First-principles data

With PBEsol, we obtain for a neutral Hf vacancy (next to 3 C and 3 N) in Hf2Nb4CN5 (P3m1) (48-atom cell, from the pure elements) a formation energy of 4.51 eV.
With r²SCAN, we obtain for the neutral rubidium self-interstitial (Rb_i) in RbGeSbBr6 (No. 149) (27-atom cell, chemical potentials of the pure elements) (remark: doubtful: the cell's symmetry or starting geometry may have kept it from a lower structure) a formation energy of -1.32 eV.
Calculations on a neutral potassium vacancy (V_K) in KMg2Cd2As3 (No. 166) (32-atom cell, chemical potentials of the pure elements) with r2SCAN+D3(BJ)-ATM yield a formation energy of 2.67 eV.
With PBEsol, we obtain for a neutral tellurium vacancy (V_Te) (site 6 of 6) in Hg5ZnTe6 (No. 156) (48-atom cell, chemical potentials of the pure elements) a formation energy of 1.51 eV.
With PBEsol, we obtain for a neutral Cs vacancy in Cs2AuAs (Cmcm) (32-atom cell, from the pure elements) a formation energy of 1.09 eV.
Calculations on a neutral oxygen vacancy (V_O) (5-fold site) in Ba2AgSbO6 (No. 87) (50-atom cell, chemical potentials of the pure elements) with MACE-MPA-0 (machine-learned potential) yield a formation energy of 0.79 eV.
Calculations on a neutral tellurium vacancy (V_Te) (5-fold site) in Sc4AsTe4 (No. 12) (27-atom cell, chemical potentials of the pure elements) with LDA (remark: doubtful: it includes the strain energy of another functional's geometry) yield a formation energy of 3.80 eV.
With r2SCAN+SOC, we obtain for a neutral bismuth-on-tin antisite defect (Bi_Sn) in Ba3Sn2BiO9 (No. 164) (30-atom cell, chemical potentials of the pure elements) (remark: doubtful: it includes the strain energy of another functional's geometry) a formation energy of 3.02 eV.
With HSE06, we obtain for a neutral Ti-on-Ta antisite in Ti2TaAg3Al6 (I4mm) (48-atom cell, from the pure elements) (remark: doubtful: it includes the strain energy of another functional's geometry) a formation energy of -0.19 eV.
Calculations on a neutral copper-on-iron antisite defect (Cu_Fe) in AgCuFe2O4 (No. 187) (32-atom cell, chemical potentials of the pure elements) with r²SCAN (remark: doubtful) yield a formation energy of 2.35 eV.
Calculations on the neutral calcium self-interstitial (Ca_i) in Sr4CaAl9 (No. 166) (28-atom cell, chemical potentials of the pure elements) with HSE06 (remark: doubtful: it includes the strain energy of another functional's geometry) yield a formation energy of 0.73 eV.
Calculations on a neutral vanadium vacancy (Vac_V) (9-fold site) in V3Te2 (No. 139) (tellurium-rich, 25 atoms/cell) with rVV10 yield a formation energy of 1.31 eV.